Calculated properties

reaction Co(tmeda)Cl2* → CoCl2* + tmeda* on Co/Si-terminated CoSi(100) precovered with 20.5 Co per nm², 1.56 nm² cell, tmeda: tetramethylethylenediamine; optB88-vdW//rev-vdW-DF2 (remark: the same calculation in rev-vdW-DF2 missed its lab check on clean surfaces' barriers; an adsorbed state may be short-lived; it may split as it lands; only an estimate, as no saddle converged); forward barrier Ea,fwd, referenced to the adsorbed reactant: 0.26 eV
Si(CH3)(CHCH2)* dissociating to SiCH3* + CH2CH* on Al/Cu-terminated θ-CuAl2 (101); optB88-vdW//rev-vdW-DF2 (remark: the same calculation in rev-vdW-DF2 missed its lab check; the surface itself rearranges); forward barrier Ea,fwd, referenced to the adsorbed reactant: 0.68 eV
the reaction H2O* → OH* + H* on Mo(321) precovered with 2.4 (Cp) per nm², 1.67 nm² cell; rev-vdW-DF2 (remark: this method missed its lab check on clean surfaces' barriers; the layer has a lower arrangement that the search missed); forward barrier Ea,fwd, referenced to the adsorbed reactant: 0.37 eV
N2H4* → NH2NH* + H* on Ru(0001) precovered with 5.9 Cl/nm², 1.02 nm² cell; r2SCAN+rVV10//rev-vdW-DF2 (remark: the same calculation in rev-vdW-DF2 missed its lab check on clean surfaces' barriers); forward barrier Ea,fwd, referenced to the adsorbed reactant: 1.28 eV; reverse reaction barrier with respect to separately adsorbed products: 1.28 eV; ΔΔE_TS (covered − clean, each vs. gas phase): 0.23 eV
the reaction MoI* → Mo* + I* on Si-terminated Mo3Si(110) precovered with 11.8 Si per nm², 1.35 nm² cell; rev-vdW-DF2 (remark: this method missed its lab check on clean surfaces' barriers; the surface itself rearranges; the barrier may be too high, as the path starts above the reactants' lowest state); forward barrier Ea,fwd, referenced to the adsorbed reactant: 0.63 eV; reverse reaction barrier with respect to separately adsorbed products: 0.31 eV
the reaction CH3N* → CH3* + N* on Ni/Si-terminated NiSi(010) (axes b < a < c); optB88-vdW//rev-vdW-DF2 (remark: the same calculation in rev-vdW-DF2 missed its lab check); forward barrier Ea,fwd, referenced to the adsorbed reactant: 1.70 eV
reaction Al(C2H5)3Cl* → Al(C2H5)2Cl* + C2H5* on Al-terminated D0₂₃-ZrAl3(110); r2SCAN+rVV10//rev-vdW-DF2 (remark: the same calculation in rev-vdW-DF2 missed its lab check); forward barrier Ea,fwd, referenced to the adsorbed reactant: 0.58 eV
reaction Hf(cyclo[CCHCHCHCH])Cl3* → HfCl3* + cyclo[CCHCHCHCH]* on Hf/N-terminated HfN(100); optB88-vdW//rev-vdW-DF2 (remark: the same calculation in rev-vdW-DF2 missed its lab check); forward barrier Ea,fwd, referenced to the adsorbed reactant: 2.31 eV
reaction Ir(C2H4)2(acac)* → Ir(C2H4)(acac)* + C2H4* on Ir(111) precovered with 15.5 Zn per nm², 1.61 nm² cell, acac: acetylacetonate; optB88-vdW//rev-vdW-DF2 (remark: the same calculation in rev-vdW-DF2 missed its lab check on clean surfaces' barriers); forward barrier Ea,fwd, referenced to the adsorbed reactant: 0.83 eV; transition-state level on the energy profile, with the gas-phase reactant as zero: -0.24 eV
the reaction Si2Cl6* → SiCl2SiCl3* + Cl* on Si-terminated NbSi2(10-12) precovered with 7.8 Cl per nm², 1.53 nm² cell; rev-vdW-DF2 (remark: this method missed its lab check on clean surfaces' barriers; the surface itself rearranges; the layer rearranges into a lower form than its reference; counts from the reactant's rearranged layer; only an estimate, as no saddle converged); forward barrier Ea,fwd, referenced to the adsorbed reactant: 2.22 eV
surface Al(CH3)2Cl splitting into Al(CH3)Cl and CH3, all adsorbed, on Al/Rh-terminated RhAl(110) precovered with 3.0 PF3 per nm², 1.01 nm² cell; RPBE//rev-vdW-DF2 (remark: the reactant is unbound in this method, so this means little); forward barrier Ea,fwd, referenced to the adsorbed reactant: 0.08 eV
reaction cyclo[CCHCHCHCH]* → CHCHCHCHC* on Si-terminated hexagonal MoSi2(10-11); r2SCAN+rVV10//rev-vdW-DF2 (remark: the same calculation in rev-vdW-DF2 missed its lab check); forward barrier Ea,fwd, referenced to the adsorbed reactant: 1.31 eV